{"formula": "amorphous HfO2 bearing 6.7 OH groups per square nanometer", "case": "O atom (in CO2; bonded to C; accepting an H bond from O) of reacted CO2 (turned into CHO3 (with OH from the slab, on Hf)), coverage = 0.84/nm2", "xc": "HSE06 ΔSCF on r2SCAN+rVV10 geometries", "remark": "not checked against measurements; one small patch, and a learned potential made the glass; other products may be lower", "core-level O 1s binding-energy shift (relative to O bonded to C in gaseous CO2) [eV]": -5.55}
{"formula": "non-crystalline Al2O3 layer over a non-crystalline In3GaZn2O8 underlayer", "case": "O atom (bonded to 1 Sn at 2.11 Å and 2 In at 2.15 to 2.22 Å; bonded to the added Sn; 6.7 Å into the amorphous In3GaZn2O8 from the interface) at Sn on In's site with added H (charge +2; 7.1 Å into the amorphous In3GaZn2O8 from the interface) in a stack", "xc": "HSE06 ΔSCF", "remark": "atoms' shifts narrowly missed their lab check; one small model of the interface", "core-level O 1s binding-energy shift (relative to the mean line inside the amorphous In3GaZn2O8 without the defect) [eV]": 0.79}
{"formula": "amorphous InGaZnO4", "case": "O atom (neighbours Zn at 1.89 Å (which has 5 O), Zn at 1.95 Å (3 O), In at 2.05 Å (6 O); 2.84 Å from the defect) at an O vacancy holding two H (charge 0; as two H on metals; the missing O was bonded to 3 In and 1 Zn; nearest metals In at 2.1 Å, In at 2.3 Å, Zn at 2.3 Å, In at 2.4 Å and Zn at 2.9 Å)", "xc": "HSE06 ΔSCF on r2SCAN geometries", "remark": "not checked against measurements; a learned potential made the glass; includes a lasting rearrangement of the glass", "core-level O 1s binding-energy shift (relative to its element's mean in the defect-free film) [eV]": -0.61}
{"formula": "monoclinic-phase (001) HfO2 on top of a-SiO2", "case": "O atom (bonded to 2 Hf at 2.04 to 2.05 Å and 1 La at 2.29 Å; bonded to the added La; 2.0 Å into the monoclinic HfO2 from the interface) at an O vacancy with 2 La in place of 2 Hf beside it (charge -1; spin moment 1 μB; 0.9 Å into the monoclinic HfO2 from the interface) in a stack", "xc": "PBEsol ΔSCF on HSE06 geometries", "remark": "atoms' shifts narrowly missed their lab check; one small model of the interface; the mean of any spin-split line; includes a wider rearrangement of the stack", "core-level O 1s binding-energy shift (relative to the same atom without the defect) [eV]": -0.41}
{"formula": "amorphous phase of In-Ga-Zn-O with 1:1:4 cation stoichiometry", "case": "random atom, defects: none", "xc": "LAK ΔSCF on r2SCAN geometries", "remark": "not checked against measurements; a learned potential made the glass", "core-level O 1s binding-energy shift (relative to its element's mean in the defect-free film, mean over the 6 sites where it's bonded to 1 Ga and 2 Zn) [eV]": -0.09, "core-level O 1s binding-energy shift (relative to its element's mean in the defect-free film, mean over the 4 sites where it's bonded to 1 Ga and 3 Zn) [eV]": 0.11, "core-level O 1s binding-energy shift (relative to its element's mean in the defect-free film, mean over the 4 sites where it's bonded to 1 In, 1 Ga and 1 Zn) [eV]": -0.09, "core-level O 1s binding-energy shift (relative to its element's mean in the defect-free film, mean over the 4 sites where it's bonded to 1 In and 3 Zn) [eV]": -0.03, "core-level O 1s binding-energy shift (relative to its element's mean in the defect-free film, mean over the 4 sites where it's bonded to 4 Zn) [eV]": -0.25, "core-level Zn 2p binding-energy shift (relative to its element's mean in the defect-free film, mean over 8 sites) [eV]": 0.03}
{"formula": "β-gallium oxide", "sg": "C2/m", "case": "hydrogen at an interstitial site (H_i), charge +1, atom: O with 1 H at 1.07 Å, 3 Ga at 1.93 to 2.12 Å and 1 O at 2.46 Å, 1.1 Å from the defect", "xc": "r2SCAN ΔSCF", "remark": "such values missed their lab check; r2SCAN's shift here is over 25% off that measured for like bonds", "core-level O 1s binding-energy shift (relative to the same site in the perfect crystal) [eV]": 2.01, "core-level O 1s binding-energy shift (relative to the mean over O's sites in the perfect crystal) [eV]": 2.13, "initial-state part of the O 1s shift (relative to the same site in the perfect crystal) [eV]": 1.89, "final-state (screening) part of the O 1s shift (relative to the same site in the perfect crystal) [eV]": 0.12}
{"formula": "0.25 ML O(hcp)/Ru(0001)-(2×2)", "case": "O atom (bonded to C) of intact adsorbed CO, coverage = 0.99/nm2", "xc": "RPBE ΔSCF on r2SCAN+rVV10 geometries", "remark": "not checked against measurements", "core-level O 1s binding-energy shift (relative to O bonded to C in gaseous CO, after adding the adsorbate-free surface's work function) [eV]": -5.72}
{"formula": "low-cristobalite SiO2 (101) facet terminated by single silanols at 4.9/nm²", "case": "O atom (in H3HfO3; bonded to H and Hf; accepting an H bond from O; one of 3 alike) of the adsorbed product of the step O-HfCl(OH)2* + H2O → O-Hf(OH)3* + HCl (earlier: HfCl4 binds at O-H and loses Cl as HCl, then H2O replaces the grafted group's Cl with OH, releasing HCl (twice)), coverage = 0.61/nm2", "xc": "HSE06 ΔSCF on r2SCAN+rVV10 geometries", "remark": "not checked against measurements; the product may have lower forms", "core-level O 1s binding-energy shift (relative to O bonded to 2 H in gaseous H2O) [eV]": -2.19}
{"formula": "amorphous In-Ga-Zn oxide (In:Ga:Zn = 2:1:3)", "case": "O atom (neighbours Zn at 1.96 Å (which has 4 O), In at 2.05 Å (4 O), Zn at 2.13 Å (5 O), In at 2.15 Å (6 O); 3.6 Å from the defect) at an O vacancy holding one H (charge -1; as H on metal; the missing O was bonded to 1 In and 2 Zn; nearest metals Zn at 1.9 Å, Zn at 2.2 Å, In at 2.4 Å, In at 2.8 Å and Zn at 3.1 Å)", "xc": "LAK ΔSCF on r2SCAN geometries", "remark": "not checked against measurements; a learned potential made the glass; it may ionize in a larger cell; metals trap two of the electrons, and in HSE06 such forms are almost never as stable as charge +1; without the cell's charged background, about 0.2 eV higher per unit of positive charge", "core-level O 1s binding-energy shift (relative to its element's mean in the defect-free film) [eV]": -0.94}
{"formula": "orthorhombic Hf0.5Zr0.5O2(100) on amorphous SiO2", "case": "O atom (bonded to 1 Si at 1.61 Å, 1 Zr at 2.07 Å and 1 Hf at 2.46 Å; 0.5 Å from the defect's centre; 0.1 Å into the orthorhombic Hf0.5Zr0.5O2 from the interface) at an O vacancy (charge +2; 0.3 Å into the orthorhombic Hf0.5Zr0.5O2 from the interface) in a stack", "xc": "r2SCAN ΔSCF on HSE06 geometries", "remark": "atoms' shifts narrowly missed their lab check; one small model of the interface; the alloy is an ordered stand-in; includes a wider rearrangement of the stack; atoms move off their sites; the defect has rebonded away from its first site; not converged with the cell's size", "core-level O 1s binding-energy shift (relative to the mean line inside the orthorhombic Hf0.5Zr0.5O2 without the defect) [eV]": 1.64}
{"formula": "clean monoclinic ZrO2(-111) slab", "case": "O atom (in ClMoO2; bonded to Mo, and to Zr of the surface; one of 2 alike) of the adsorbed product of the step MoO2Cl2 → MoO2Cl* + Cl*, coverage = 0.75/nm2", "xc": "PBEsol ΔSCF on r2SCAN+rVV10 geometries", "remark": "not checked against measurements; the product may have lower forms", "core-level O 1s binding-energy shift (relative to O bonded to Mo in gaseous MoO2Cl2) [eV]": -2.12}
{"formula": "non-crystalline ZrO2 layer over a non-crystalline Al2O3 underlayer", "case": "O atom (bonded to 2 Al at 1.79 to 1.86 Å and 1 Zr at 2.06 Å; 2.9 Å from the defect's centre; 1.0 Å into the amorphous Al2O3 from the interface) at interstitial H (charge +1; at the interface) in a stack", "xc": "HSE06 ΔSCF", "remark": "atoms' shifts narrowly missed their lab check; one small model of the interface; includes this model's interface dipole", "core-level O 1s binding-energy shift (relative to the mean line inside the amorphous ZrO2 without the defect) [eV]": 1.07}
{"formula": "bixbyite indium oxide", "case": "zinc dopant on an indium site (Zn_In), charge -1, on the In site with 6 O at 2.18 Å, atom: O with 3 In at 2.11 to 2.20 Å and 1 Zn at 2.17 Å, 2.2 Å from the defect", "xc": "HSE06 ΔSCF on r2SCAN geometries", "remark": "such values missed their lab check", "core-level O 1s binding-energy shift (relative to the perfect crystal) [eV]": -0.70}
{"formula": "SiO2/Si(001)", "case": "O atom (bonded to 2 Si at 1.61 to 1.62 Å with an angle of 145°; 5.3 Å into the amorphous SiO2 from the interface) in a stack", "xc": "PBEsol ΔSCF on HSE06 geometries", "remark": "atoms' shifts narrowly missed their lab check; one small model of the interface", "core-level O 1s binding-energy shift (relative to the mean line inside the amorphous SiO2) [eV]": 0.05, "initial-state part of the O 1s shift (relative to the mean line inside the amorphous SiO2) [eV]": 0.06, "final-state (screening) part of the O 1s shift (relative to the mean line inside the amorphous SiO2) [eV]": -0.01}
{"formula": "non-crystalline Al2O3 layer over a non-crystalline InGaZn4O7 underlayer", "case": "O atom (bonded to 2 Al at 1.84 to 1.85 Å and 1 In at 2.13 Å; 3.7 Å from the defect's centre; 1.6 Å into the amorphous Al2O3 from the interface) at an O vacancy with added 2 H (charge +4; 0.3 Å into the amorphous InGaZn4O7 from the interface) in a stack", "xc": "r2SCAN ΔSCF on HSE06 geometries", "remark": "atoms' shifts narrowly missed their lab check; one small model of the interface; includes a wider rearrangement of the stack; atoms move off their sites; the passivant doesn't stay bonded at the defect; includes this model's interface dipole", "core-level O 1s binding-energy shift (relative to the mean line inside the amorphous InGaZn4O7 without the defect) [eV]": 1.17}
{"formula": "amorphous oxide of In and Zn in the atomic ratio 2:1", "case": "O atom (neighbours Zn at 1.99 Å (which has 4 O), In at 2.13 Å (5 O), In at 2.19 Å (7 O), In at 2.37 Å (5 O); 2.57 Å from the defect) at an O vacancy holding two H (charge 0; as two H on metals; the missing O was bonded to 4 In; nearest metals In at 2.1 Å, In at 2.2 Å, In at 2.7 Å, In at 3.0 Å and In at 3.5 Å)", "xc": "LAK ΔSCF on r2SCAN geometries", "remark": "not checked against measurements; a learned potential made the glass; the structure isn't a minimum in HSE06", "core-level O 1s binding-energy shift (relative to its element's mean in the defect-free film) [eV]": -0.66}
{"formula": "amorphous phase of In-Ga-Zn-O with 3:1:2 cation stoichiometry", "case": "O atom (of a hydroxyl; neighbours In at 2.14 Å (which has 6 O), In at 2.31 Å (6 O), In at 2.46 Å (6 O); H at 0.977 Å; 0.98 Å from the defect) at interstitial H (charge +1; as a hydroxyl; nearest metals In at 2.6 Å, In at 2.7 Å, In at 2.8 Å, Ga at 2.8 Å and In at 2.9 Å)", "xc": "LAK ΔSCF on r2SCAN geometries", "remark": "a learned potential made the glass; without the cell's charged background, about 0.2 eV higher per unit of positive charge", "core-level O 1s binding-energy shift (relative to its element's mean in the defect-free film) [eV]": 1.54}
{"formula": "amorphous phase of In-Ga-Zn-O with 10:1:1 cation stoichiometry", "case": "O atom (neighbours Ga at 1.86 Å (which has 4 O), In at 2.15 Å (6 O), In at 2.20 Å (6 O), In at 2.32 Å (7 O)), defect-free, melt-quenched sample 1", "xc": "LAK ΔSCF on r2SCAN geometries", "remark": "not checked against measurements; a learned potential made the glass", "core-level O 1s binding-energy shift (relative to its element's mean in the defect-free film) [eV]": -0.13}
{"formula": "amorphous phase of In-Ga-Zn-O with 1:2:1 cation stoichiometry", "case": "O atom (neighbours Ga at 1.91 Å (which has 5 O), Ga at 1.94 Å (4 O), Zn at 2.04 Å (4 O), In at 2.14 Å (6 O)), defect-free, melt-quenched sample 4", "xc": "HSE06 ΔSCF on r2SCAN geometries", "remark": "not checked against measurements; a learned potential made the glass", "core-level O 1s binding-energy shift (relative to its element's mean in the defect-free film) [eV]": 0.76}
{"formula": "Hf0.5Zr0.5O2/SiO2 bilayer on (001) silicon", "case": "O atom (bonded to 2 Zr at 2.03 to 2.09 Å and 1 Hf at 2.12 Å; 4.1 Å into the amorphous Hf0.5Zr0.5O2 from the SiO2/Hf0.5Zr0.5O2 interface nearest the channel's upper face) in a stack", "xc": "PBEsol ΔSCF on HSE06 geometries", "remark": "atoms' shifts narrowly missed their lab check; one small model of the interface; a final state kept from drawing electrons into an empty level; includes this model's interface dipole", "core-level O 1s binding-energy shift (relative to the mean line inside the amorphous SiO2 on the channel's upper face) [eV]": -1.13, "initial-state part of the O 1s shift (relative to the mean line inside the amorphous SiO2 on the channel's upper face) [eV]": 0.28, "final-state (screening) part of the O 1s shift (relative to the mean line inside the amorphous SiO2 on the channel's upper face) [eV]": -1.41}
{"formula": "single-layer MoS2 with an amorphous HfO2 overlayer", "case": "O atom (bonded to 1 O at 1.44 Å and 1 Hf at 2.02 Å with an angle of 107°; 0.0 Å from the defect's centre; 2.4 Å into the amorphous HfO2 from the interface) at an O dangling bond (backed by one Hf) (charge +1; 2.4 Å into the amorphous HfO2 from the interface) in a stack", "xc": "HSE06 ΔSCF on HSE06+D3(BJ) geometries", "remark": "atoms' shifts narrowly missed their lab check; one small model of the interface; atoms move off their sites", "core-level O 1s binding-energy shift (relative to the same atom without the defect) [eV]": 1.75}
{"formula": "amorphous In-Ga-Zn oxide (In:Ga:Zn = 2:3:1)", "case": "O atom (neighbours Ga at 1.90 Å (which has 5 O), Ga at 2.01 Å (5 O), In at 2.17 Å (6 O), Ga at 2.19 Å (5 O); 2.4 Å from the defect) at an O vacancy (charge +2; the missing O was bonded to 1 In and 2 Ga; nearest metals In at 2.1 Å, Ga at 2.3 Å, Ga at 2.5 Å, Ga at 2.6 Å and Ga at 3.5 Å)", "xc": "r2SCAN ΔSCF", "remark": "not checked against measurements; a learned potential made the glass; without the cell's charged background, about 0.2 eV higher per unit of positive charge", "core-level O 1s binding-energy shift (relative to its element's mean in the defect-free film) [eV]": 0.01}
{"formula": "SiO2 on (1-100) 4H-SiC", "case": "O atom (bonded to 1 H at 0.98 Å and 1 Si at 1.61 Å with an angle of 109°; bonded to the added H; 1.3 Å into the amorphous SiO2 from the interface) at interstitial H (charge -1; 0.6 Å into the amorphous SiO2 from the interface) in a stack", "xc": "r2SCAN ΔSCF on HSE06 geometries", "remark": "atoms' shifts narrowly missed their lab check; one small model of the interface; the H stays a proton, with its electrons on the stack's own atoms", "core-level O 1s binding-energy shift (relative to the mean line inside the amorphous SiO2 without the defect) [eV]": -1.79}
{"formula": "amorphous phase of In-Ga-Zn-O with 2:1:1 cation stoichiometry", "case": "O atom (neighbours Ga at 1.94 Å (which has 4 O), Zn at 2.06 Å (5 O), In at 2.07 Å (6 O), In at 2.23 Å (5 O)), defect-free, melt-quenched sample 4", "xc": "HSE06 ΔSCF on r2SCAN geometries", "remark": "not checked against measurements; a learned potential made the glass", "core-level O 1s binding-energy shift (relative to its element's mean in the defect-free film) [eV]": 0.14}
{"formula": "non-crystalline Al2O3 layer over a non-crystalline InGaZnO4 underlayer", "case": "O atom (bonded to 1 H at 1.00 Å, 1 Sn at 1.97 Å and 1 Zn at 2.03 Å; bonded to the added H and Sn; 0.6 Å into the amorphous InGaZnO4 from the interface) at Sn on Ga's site with added H (charge +2; 0.5 Å into the amorphous InGaZnO4 from the interface) in a stack", "xc": "r2SCAN ΔSCF on HSE06 geometries", "remark": "atoms' shifts narrowly missed their lab check; one small model of the interface; includes a wider rearrangement of the stack; atoms move off their sites", "core-level O 1s binding-energy shift (relative to the mean line inside the amorphous InGaZnO4 without the defect) [eV]": 1.62}
{"formula": "Ru(0001)/a-SiO2/Ru(0001) (+1.1 O/nm²)", "case": "O atom (bonded to 2 Si at 1.62 to 1.67 Å with an angle of 127°; 2.6 Å from the defect's centre; 4.1 Å into the amorphous SiO2 from the electrode's outer plane) at an O vacancy (3.8 Å into the amorphous SiO2 from the electrode's outer plane) in a stack", "xc": "PBEsol ΔSCF on r2SCAN geometries", "remark": "atoms' shifts narrowly missed their lab check; one small model of the interface; the shift's zero is unsure by a few tenths of an eV", "core-level O 1s binding-energy shift (relative to the mean line 3 to 5.5 Å from the metal in the amorphous SiO2 without the defect) [eV]": 0.04, "initial-state part of the O 1s shift (relative to the mean line 3 to 5.5 Å from the metal in the amorphous SiO2 without the defect) [eV]": 0.01, "final-state (screening) part of the O 1s shift (relative to the mean line 3 to 5.5 Å from the metal in the amorphous SiO2 without the defect) [eV]": 0.03}
{"formula": "amorphous oxide of In and Ga in the atomic ratio 2:1", "case": "O atom (neighbours Ga at 1.84 Å (which has 4 O), In at 2.13 Å (5 O), In at 2.23 Å (5 O); 2.42 Å from the defect) at interstitial H (charge -1; as H on metal; nearest metals In at 1.9 Å, In at 2.0 Å, In at 2.4 Å, Ga at 2.7 Å and Ga at 3.2 Å)", "xc": "LAK ΔSCF on r2SCAN geometries", "remark": "not checked against measurements; a learned potential made the glass; usually not the lowest form at this charge; without the cell's charged background, about 0.2 eV higher per unit of positive charge", "core-level O 1s binding-energy shift (relative to its element's mean in the defect-free film) [eV]": -0.90}
{"formula": "TaN(001)/a-HfO2/TaN(001) (+4.8 O/nm²)", "case": "O atom (bonded to 3 Hf at 2.00 to 2.13 Å; 2.4 Å from the defect's centre; 4.1 Å into the amorphous HfO2 from the electrode's outer plane) at interstitial O (2.2 Å into the amorphous HfO2 from the electrode's outer plane) in a stack", "xc": "r2SCAN ΔSCF", "remark": "atoms' shifts narrowly missed their lab check; one small model of the interface; the stack has a lower, rebuilt form; the shift's zero is unsure by a few tenths of an eV", "core-level O 1s binding-energy shift (relative to the mean line 3 to 5.5 Å from the metal in the amorphous HfO2 without the defect) [eV]": 0.12}
{"formula": "Al2O3 (amorphous) on In2O3(001) (bixbyite)", "case": "O atom (bonded to 4 In at 2.12 to 2.22 Å; 7.4 Å into the bixbyite In2O3 from the interface) in a stack", "xc": "PBEsol ΔSCF on HSE06 geometries", "remark": "atoms' shifts narrowly missed their lab check; one small model of the interface", "core-level O 1s binding-energy shift (relative to the mean line inside the bixbyite In2O3) [eV]": 0.04, "initial-state part of the O 1s shift (relative to the mean line inside the bixbyite In2O3) [eV]": 0.04, "final-state (screening) part of the O 1s shift (relative to the mean line inside the bixbyite In2O3) [eV]": 0.00}
{"formula": "monoclinic HfO2(010) between W(110) electrodes", "case": "O atom (bonded to 3 W at 2.05 to 2.19 Å and 1 Hf at 2.06 Å; 1.3 Å outside the electrode's outer plane) in a stack", "xc": "LAK ΔSCF on r2SCAN geometries", "remark": "atoms' shifts narrowly missed their lab check; one small model of the interface; the shift's zero is unsure by a few tenths of an eV", "core-level O 1s binding-energy shift (relative to the mean line 3 to 5.5 Å from the metal in the monoclinic HfO2(010)) [eV]": 0.26}
{"formula": "amorphous phase of In-Ga-Zn-O with 5:1:3 cation stoichiometry", "case": "O atom (of a hydroxyl; neighbours In at 2.19 Å (which has 6 O), In at 2.21 Å (6 O), In at 2.44 Å (6 O); H at 0.966 Å; 0.97 Å from the defect) at interstitial H (charge +1; as a hydroxyl; nearest metals Zn at 2.3 Å, In at 2.6 Å, In at 2.7 Å, In at 2.7 Å and Zn at 3.0 Å)", "xc": "HSE06 ΔSCF on r2SCAN geometries", "remark": "a learned potential made the glass; without the cell's charged background, about 0.2 eV higher per unit of positive charge", "core-level O 1s binding-energy shift (relative to its element's mean in the defect-free film) [eV]": 1.79}
{"formula": "amorphous In-Ga-Zn oxide (In:Ga:Zn = 1:3:6)", "case": "O atom (neighbours Ga at 1.84 Å (which has 4 O), Zn at 2.00 Å (4 O), Zn at 2.03 Å (4 O), Zn at 2.04 Å (5 O)), defect-free, quenched sample 1", "xc": "HSE06 ΔSCF on r2SCAN geometries", "remark": "not checked against measurements; a learned potential made the glass", "core-level O 1s binding-energy shift (relative to its element's mean in the defect-free film) [eV]": 0.08}